First-principles data

Within LAK on r2SCAN geometries, a Zn atom (neighbours O at 1.94, 1.95 and 2.03 Å; H at 1.61 Å; nearest metal Ga at 3.05 Å; 1.61 Å from the defect) at an O vacancy holding one H (charge +1; as H on metal; the missing O was bonded to 2 Ga and 1 Zn; nearest metals Zn at 1.9 Å, Ga at 2.1 Å, Ga at 2.2 Å, Ga at 3.2 Å and Zn at 3.2 Å) in amorphous Ga-Zn oxide (Ga:Zn = 1:1) (remark: such values missed their lab check; a learned potential made the glass) is found to have a ⁶⁷Zn C_Q of -17.6 MHz and an electric field gradient asymmetry parameter of 0.82.

A Zn atom (bonded to 4 O at 1.92 to 2.09 Å) in InGaZnO4 (amorphous, low density, 5.24 g/cm³) (defect-free, quenched sample 1) was studied in r2SCAN (remark: such values missed their lab check; a learned potential made the glass), where its ⁶⁷Zn C_Q equals 30.6 MHz and its electric field gradient asymmetry parameter equals 0.47.

A Zn atom (bonded to 4 O; 3.99 Å from the defect) at an O vacancy holding one H (charge +1; as H on metal; the missing O was bonded to 3 Ga; nearest metals Ga at 1.7 Å, Ga at 1.9 Å, Ga at 2.0 Å, Zn at 3.5 Å and Zn at 3.5 Å) in amorphous In-Ga-Zn oxide (In:Ga:Zn = 1:3:2) was studied in r2SCAN (remark: such values missed their lab check; a learned potential made the glass), where its ⁶⁷Zn C_Q equals -13.9 MHz and its electric field gradient asymmetry parameter equals 0.42.

A Zn atom (bonded to 4 O; 3.34 Å from the defect) at interstitial H (charge -1; as H on metal; nearest metals Ga at 1.6 Å, Zn at 2.0 Å, Zn at 2.1 Å, Zn at 3.2 Å and Zn at 3.3 Å) in In-Ga-Zn oxide (amorphous, 1:3:6 metal atomic ratio) was studied in LAK on r2SCAN geometries (remark: such values missed their lab check; a learned potential made the glass; usually not the lowest form at this charge), where its ⁶⁷Zn C_Q equals -13.0 MHz.

Within HSE06 on r2SCAN geometries, a Zn atom (bonded to 4 O at 1.91 to 2.08 Å) in In-Ga-Zn oxide (amorphous, 2:1:3 metal atomic ratio) (defect-free, quenched sample 1) (remark: such values missed their lab check; a learned potential made the glass) is found to have a ⁶⁷Zn C_Q of -18.6 MHz.

Within HSE06 on r2SCAN geometries, a Zn atom (bonded to 4 O; 2.54 Å from the defect) at interstitial H (charge -1; as a hydroxyl; nearest metals Zn at 2.3 Å, Zn at 2.4 Å, Zn at 2.4 Å, Zn at 2.5 Å and In at 2.8 Å) in amorphous oxide of In and Zn in the atomic ratio 1:5 (remark: such values missed their lab check; a learned potential made the glass; it may ionize in a larger cell; metals trap two of the electrons, and in HSE06 such forms are almost never as stable as charge +1; the sign means little, as η is near 1) is found to have a ⁶⁷Zn C_Q of -18.2 MHz.

Within LAK on r2SCAN geometries, a Zn atom (bonded to 4 O and 1 H; to 4 O without the defect; 2.00 Å from the defect) at an O vacancy holding two H (charge 0; as two H on metals; the missing O was bonded to 3 In and 1 Zn; nearest metals In at 2.1 Å, Zn at 2.3 Å, In at 2.5 Å, In at 2.6 Å and Zn at 3.4 Å) in In-Ga-Zn oxide (amorphous, 1:1:2 metal atomic ratio) (remark: such values missed their lab check; a learned potential made the glass; includes a lasting rearrangement of the glass) is found to have a ⁶⁷Zn C_Q of 25.2 MHz.

A Zn atom (bonded to 4 O at 1.89 to 2.05 Å) (the higher in coupling of 2 such) in amorphous Ga-Zn oxide (Ga:Zn = 1:2) (defect-free, quenched sample 1) was studied in r2SCAN (remark: such values missed their lab check; a learned potential made the glass; the sign means little, as η is near 1), where its ⁶⁷Zn C_Q equals 26.6 MHz and its electric field gradient asymmetry parameter equals 0.99.

A Zn atom (bonded to 4 O at 1.97 to 2.04 Å) (the higher in coupling of 2 such) in amorphous oxide of In and Zn in the atomic ratio 1:2 (defect-free, quenched sample 2) was studied in r2SCAN with semicore states (remark: such values missed their lab check; a learned potential made the glass), where its ⁶⁷Zn C_Q equals 9.7 MHz.

A Zn atom (bonded to 4 O at 1.94 to 1.98 Å) in In-Ga-Zn oxide (amorphous, 1:2:1 metal atomic ratio) (defect-free, quenched sample 4) was studied in r2SCAN (remark: such values missed their lab check; a learned potential made the glass), where its ⁶⁷Zn C_Q equals 10.4 MHz and its electric field gradient asymmetry parameter equals 0.80.

A Zn atom (bonded to 3 O; to 4 O without the defect; 2.76 Å from the defect) at an O vacancy holding two H (charge +2; as one H on metal and a hydroxyl; the missing O was bonded to 4 Zn; nearest metals Zn at 2.1 Å, Zn at 2.2 Å, Zn at 2.3 Å, Zn at 2.8 Å and Zn at 3.7 Å) in amorphous oxide of Ga and Zn in the atomic ratio 1:5 was studied in LAK on r2SCAN geometries (remark: such values missed their lab check; a learned potential made the glass), where its ⁶⁷Zn C_Q equals 58.1 MHz.

A Zn atom (bonded to 5 O at 1.95 to 2.39 Å) in amorphous In-Zn oxide (In:Zn = 1:3) (defect-free, quenched sample 1) was studied in r2SCAN with semicore states (remark: such values missed their lab check; a learned potential made the glass), where its ⁶⁷Zn C_Q equals -15.8 MHz.

A Zn atom (bonded to 4 O; 3.02 Å from the defect) at interstitial H (charge -1; as H on metal; nearest metals Ga at 1.5 Å, Ga at 2.3 Å, Zn at 2.5 Å, Zn at 3.0 Å and Ga at 3.1 Å) in In-Ga-Zn oxide (amorphous, 1:1:4 metal atomic ratio) was studied in r2SCAN (remark: such values missed their lab check; a learned potential made the glass; usually not the lowest form at this charge), where its ⁶⁷Zn C_Q equals 23.9 MHz and its electric field gradient asymmetry parameter equals 0.82.

A Zn atom (bonded to 4 O; 3.66 Å from the defect) at an O vacancy holding one H (charge -1; as H on metal; the missing O was bonded to 1 In and 2 Ga; nearest metals Ga at 1.9 Å, In at 2.0 Å, Ga at 2.7 Å, Zn at 3.1 Å and Zn at 3.3 Å) in amorphous In-Ga-Zn oxide (In:Ga:Zn = 2:1:1) was studied in LAK on r2SCAN geometries (remark: such values missed their lab check; a learned potential made the glass; it may ionize in a larger cell; metals trap two of the electrons, and in HSE06 such forms are almost never as stable as charge +1), where its ⁶⁷Zn C_Q equals -23.4 MHz.

A Zn atom (bonded to 4 O; 3.67 Å from the defect) at an O vacancy (charge +2; the missing O was bonded to 3 In and 1 Ga; nearest metals Ga at 1.6 Å, In at 2.1 Å, In at 2.5 Å, In at 2.8 Å and In at 3.3 Å) in In-Ga-Zn oxide (amorphous, 4:1:1 metal atomic ratio) was studied in LAK on r2SCAN geometries (remark: such values missed their lab check; a learned potential made the glass), where its ⁶⁷Zn C_Q equals 26.3 MHz.

Within HSE06 on r2SCAN geometries, a Zn atom (bonded to 4 O; 2.44 Å from the defect) at interstitial H (charge -1; as H on metal; nearest metals Zn at 1.8 Å, In at 1.9 Å, Zn at 2.4 Å, In at 3.3 Å and Zn at 3.4 Å) in In-Ga-Zn oxide (amorphous, 2:1:2 metal atomic ratio) (remark: such values missed their lab check; a learned potential made the glass; usually not the lowest form at this charge) is found to have a ⁶⁷Zn C_Q of 19.3 MHz.

A Zn atom (bonded to 5 O at 1.92 to 2.35 Å) in In-Ga-Zn oxide (amorphous, 2:3:1 metal atomic ratio) (defect-free, quenched sample 1) was studied in HSE06 on r2SCAN geometries (remark: such values missed their lab check; a learned potential made the glass), where its ⁶⁷Zn C_Q equals 24.9 MHz.